Computed values

With DFT-HSE06, we obtain for the complex formed by a N interstitial defect and substitutional C (N_i–C_Si) in silicon-I (charge 0, spin 1/2, about C1 symmetry, nucleus: Si with 4 Si at 2.35 to 2.37 Å, 5.09 Å from the atom with the most spin) (remark: the isotropic part lacks core polarization) an isotropic HFCC of ²⁹Si of -34.1 MHz and a ²⁹Si anisotropic HFCC A_aniso (A∥ = A_iso + 2A_aniso) of -2.03 MHz.

With PBEsol on HSE06 geometries, we obtain for O on C's site next to a vacancy of C in 4H-SiC (P63mc) (4H polytype, charge +1, spin 1/2, on the hexagonal site of C and the quasi-cubic site of C, about Cs symmetry, nucleus: Si with 4 C at 1.88 to 1.90 Å, 3.06 Å from the atom with the most spin, mean of 2 alike) (remark: the isotropic part lacks core polarization) an isotropic HFCC of ²⁹Si of -20.8 MHz and a ²⁹Si anisotropic HFCC A_aniso (A∥ = A_iso + 2A_aniso) of -2.35 MHz.

With DD-PBE0 on HSE06 geometries, we obtain for the complex formed by the Si vacancy and P incorporated on the Ge sublattice (VSi–PGe) in zinc blende Si0.5Ge0.5 (an ordered alloy, charge 0, spin 1/2, about Cs symmetry, nucleus: Si with 4 Ge at 2.40 Å, 6.08 Å from the atom with the most spin) (remark: the isotropic part lacks core polarization) an isotropic HFCC of ²⁹Si of -12.1 MHz and a ²⁹Si anisotropic HFCC A_aniso (A∥ = A_iso + 2A_aniso) of -2.03 MHz.

Calculations on the complex formed by a native O interstitial and C incorporated on the Si sublattice (O_i–C_Si) in α-quartz silica (P3_221, no. 154) (charge -1, spin 1/2, about C1 symmetry, nucleus: Si with 4 O at 1.58 to 1.63 Å, 3.59 Å from the atom with the most spin) with r²SCAN on HSE06 geometries (remark: this charge is never the stable one; the isotropic part lacks core polarization) yield an isotropic HFCC of ²⁹Si of 1.54 MHz and a ²⁹Si anisotropic HFCC A_aniso (A∥ = A_iso + 2A_aniso) of 0.34 MHz.